monoclinic O2Zr (P21/c), vacant oxygen site (Va_O), charge -1, spin 1/2, on the O site with 4 Zr at a mean 2.21 Å, about C1 symmetry, nucleus: Zr with 6 O at 2.10 to 2.29 Å, with the most spin; DFT-HSE06 (remark: hardly checked against measurements for such a metal; much of the isotropic part may be the PAW potential's error; the isotropic part is numerically unsure by about 3 MHz; the orbital term is left out, and may be large; the isotropic part lacks core polarization); a_iso(⁹¹Zr): 31.8 MHz
ordered Hf0.5Zr0.5O2 (Pc), vacant oxygen site complexed with nitrogen incorporated on the oxygen sublattice (Va_O–N_O), polar orthorhombic phase, Hf and Zr in alternate (001) planes, charge 0, spin 1/2, on the O site with 1 Hf and 2 Zr at a mean 2.11 Å and the O site with 2 Hf and 2 Zr at a mean 2.19 Å, about C1 symmetry, nucleus: Zr with 6 O at 2.10 to 2.22 Å, with the most spin; DD-PBE0 on HSE06 geometries (remark: the isotropic part is numerically unsure by about 3 MHz; the isotropic part lacks core polarization); a_iso(⁹¹Zr): -139 MHz